{"formula": "Pd4MnTi", "sg": "C2/m", "xc": "r²SCAN + SOC", "Mn orbital moment for magnetization along the b axis [Bohr magnetons]": 0.013, "Ti orbital magnetic moment (spin quantization axis along [1 0 −0.43]) [Bohr magnetons]": 0.003, "Mn orbital magnetic moment (spin quantization axis along [1 0 −0.43]) [Bohr magnetons]": 0.016}
{"formula": "NiCo2Fe", "sg": "P4/mmm", "xc": "r²SCAN + SOC", "orbital moment of Fe for c-axis magnetisation [Bohr magnetons]": 0.046, "local orbital moment on Fe for spin quantisation along the a axis [Bohr magnetons]": 0.053}
{"formula": "InNi2FeC", "sg": "P4/mmm", "xc": "r²SCAN + SOC", "local orbital moment on Fe for spin quantisation along the a axis [Bohr magnetons]": 0.018, "Fe orbital moment for magnetization along the b axis [Bohr magnetons]": 0.021}
{"formula": "Fe4V", "sg": "I4/m", "xc": "r²SCAN + SOC", "orbital moment of Fe for c-axis magnetisation [Bohr magnetons]": 0.050, "local orbital moment on Fe for spin quantisation along the a axis [Bohr magnetons]": 0.048}
{"formula": "Rh2Pt9Ag", "sg": "P4/mmm", "xc": "r²SCAN + SOC", "orbital moment of Rh for c-axis magnetisation [Bohr magnetons]": -0.010, "local orbital moment on Rh for spin quantisation along the a axis [Bohr magnetons]": 0.023}
{"formula": "CuRhFe", "sg": "I4mm", "xc": "r²SCAN + SOC", "orbital moment of Fe for c-axis magnetisation [Bohr magnetons]": 0.060, "orbital moment of Rh for c-axis magnetisation [Bohr magnetons]": 0.062, "Fe orbital moment for magnetization along the b axis [Bohr magnetons]": 0.058, "Rh orbital moment for magnetization along the b axis [Bohr magnetons]": 0.048, "Cu orbital moment for magnetization along the b axis [Bohr magnetons]": 0.004}
{"formula": "FeMn2V3", "sg": "P4/mmm", "xc": "r²SCAN + SOC", "orbital moment of Mn for c-axis magnetisation [Bohr magnetons]": 0.010, "orbital moment of Fe for c-axis magnetisation [Bohr magnetons]": 0.042, "local orbital moment on Mn for spin quantisation along the a axis [Bohr magnetons]": 0.011, "local orbital moment on Fe for spin quantisation along the a axis [Bohr magnetons]": 0.041}
{"formula": "VZnP2O7", "sg": "P-1", "xc": "r²SCAN + SOC", "V orbital magnetic moment (spin quantization axis along [−0.08 1 −0.67]) [Bohr magnetons]": -0.029, "V orbital magnetic moment (spin quantization axis along [1 0.04 0.32]) [Bohr magnetons]": -0.026}
{"formula": "Cr3NiSb4", "sg": "P-3m1", "xc": "r²SCAN + SOC", "orbital moment of Ni for c-axis magnetisation [Bohr magnetons]": 0.027}
{"formula": "Ni5MnSb", "sg": "P4/mmm", "xc": "r²SCAN + SOC", "orbital moment of Mn for c-axis magnetisation [Bohr magnetons]": 0.015, "orbital moment of Sb for c-axis magnetisation [Bohr magnetons]": 0.005, "local orbital moment on Mn for spin quantisation along the a axis [Bohr magnetons]": 0.012, "local orbital moment on Sb for spin quantisation along the a axis [Bohr magnetons]": 0.002}
{"formula": "ZnFe3Nb2", "sg": "R-3m", "xc": "r²SCAN + SOC", "orbital moment of Fe for c-axis magnetisation [Bohr magnetons]": 0.048, "local orbital moment on Fe for spin quantisation along the a axis [Bohr magnetons]": 0.047}
{"formula": "Fe2TiP2", "sg": "P-3m1", "xc": "r²SCAN + SOC", "Ti orbital magnetic moment (spin quantization axis along [0.50 1 0.80]) [Bohr magnetons]": 0.014, "Fe orbital magnetic moment (spin quantization axis along [0.50 1 0.80]) [Bohr magnetons]": 0.056, "Ti orbital magnetic moment (spin quantization axis along [0.50 1 −0.39]) [Bohr magnetons]": -0.007, "Fe orbital magnetic moment (spin quantization axis along [0.50 1 −0.39]) [Bohr magnetons]": 0.050}